* amorphous InGaZnO4 of low density (4.75 g/cm³), Ga atom (neighbours O at 1.82, 1.85 and 1.88 Å; H at 1.62 Å; nearest metal Zn at 2.96 Å; 1.62 Å from the defect) at an O vacancy holding two H (charge +2; as one H on metal and a hydroxyl; the missing O was bonded to 2 In, 1 Ga and 1 Zn; nearest metals Zn at 2.0 Å, Ga at 2.1 Å, In at 2.6 Å, In at 2.7 Å and Ga at 3.3 Å): r2SCAN (remark: such values missed their lab check; a learned potential made the glass) ⁷¹Ga NMR quadrupolar coupling parameter C_Q 14.8 MHz, electric field gradient asymmetry parameter 0.59